Calculated properties

With r²SCAN+D3(BJ), we obtain for stibnite antimony trisulfide a direction-averaged hole mass mh (harmonic mean) of 0.640 m₀.

Calculations on Ge₂Se₆Te (space group C2/m, No. 12) with r²SCAN+rVV10 yield a density of electronic states g(E) within roughly 0.2 eV on either side of the Fermi level of 0.141 states/eV per atom.

With PET-MAD-S 1.6 (machine-learned potential), we obtain for thallium hexafluoroantimonate (space group R-3, No. 148) a volume of 16 Å³/atom.

Calculations on Ge₃IrSr (space group I4mm, No. 107) (uniaxial ε_[110] = +1.5%, ε⊥ = 0) with MACE-MPA-0 (machine-learned potential) yield an E_strain of 1.661 meV/atom and a uniaxial stress (tension positive) of 1.678 GPa.

With r²SCAN, we obtain for C₂HfSiTa₃ (space group Cmcm, No. 63) a volume of 14 Å³/atom.

Calculations on La2CuO4 (space group I4/mmm) (on the lattice of Nd2CuO4) with GGA-PBEsol yield a density of electronic states g(E) within roughly 0.2 eV on either side of the Fermi level of 0.207 states/eV per atom.

Calculations on Ti3Sn (space group Pm-3m) (-0.8% biaxial strain in the (001) plane) with GGA-PBEsol yield a volume of 17 Å³/atom.

Calculations on Ba₂FePtZn₆ (space group Fm-3m, No. 225) (at p = 4 GPa) with GGA-PBEsol yield a volume of 21 Å³/atom.

With r²SCAN, we obtain for CFe₂LaZn₂ (space group P4/mmm, No. 123) a computed band-gap energy of 0.0 eV.

Calculations on GaIn₂N₃ (space group Immm, No. 71) with GGA-PBEsol yield a direction-averaged hole mass mh (harmonic mean) of 0.642 m₀.

With MACE-MPA-0 (machine-learned potential), we obtain for CMo₃NRu (space group Imm2, No. 44) (+0.5% uniaxial deformation along [100]) a volume of 12 Å³/atom.

With DFT-LDA, we obtain for Mg6Pd2AlGa (space group Pmm2) (+0.5% uniaxial strain along [010]) a density of electronic states g(E) within roughly 0.2 eV on either side of the Fermi level of 0.362 states/eV per atom.